{"compound": "TiNbSbO6", "space_group": "Cc, monoclinic", "method": "r²SCAN", "energy of formation [eV/atom]": -2.63}
{"compound": "BaBiBr", "space_group": "P4/nmm", "method": "r²SCAN", "energy of formation [eV/atom]": -1.69}
{"compound": "ZnSb2O3Cl2", "space_group": "Pnma, orthorhombic", "method": "optB86b-vdW", "energy of formation [eV/atom]": -1.39}
{"compound": "LiTlAl2Te4", "space_group": "I422", "method": "r2SCAN+rVV10", "energy of formation [eV/atom]": -0.62}
{"compound": "CsBaP", "space_group": "P6_3/mmc, hexagonal", "method": "r2SCAN+rVV10", "energy of formation [eV/atom]": -0.87}
{"compound": "KPt2Sn2", "space_group": "P4/nmm", "method": "r2SCAN+rVV10", "energy of formation [eV/atom]": -0.51}
{"compound": "NaAg(IO3)2", "space_group": "R3, rhombohedral", "method": "r2SCANh", "energy of formation [eV/atom]": -0.57}
{"compound": "NaO2H", "space_group": "Cm, monoclinic", "method": "HSE06", "energy of formation [eV/atom]": -0.84}
{"compound": "Li4FeAs2", "space_group": "Pma2, orthorhombic", "method": "r²SCAN", "energy of formation [eV/atom]": -0.62}
{"compound": "Ge2SbTe2I3", "space_group": "R3m, rhombohedral", "method": "r2SCAN+rVV10", "energy of formation [eV/atom]": -0.21}
{"compound": "Li2SrZrF8", "space_group": "I-4, tetragonal", "method": "r²SCAN", "energy of formation [eV/atom]": -3.83}
{"compound": "Sc2AsTe", "space_group": "P6_3/mmc, hexagonal", "method": "r²SCAN", "energy of formation [eV/atom]": -1.55}
{"compound": "CaTe", "space_group": "P-6m2, hexagonal", "system": "NM calculation", "method": "r2SCAN+rVV10", "energy of formation [eV/atom]": -1.74, "experimental value": "CaTe (Fm-3m): formation enthalpy = -272.1 kJ/mol"}
{"compound": "CdI2-type HfTe2", "method": "r2SCAN+D4", "energy of formation [eV/atom]": -0.99}
{"compound": "BaTlH", "space_group": "Cmcm, orthorhombic", "method": "r²SCAN", "energy of formation [eV/atom]": -0.49}
{"compound": "Ba2HgCd2Bi3", "space_group": "Cmcm, orthorhombic", "method": "r2SCAN+rVV10", "energy of formation [eV/atom]": -0.60}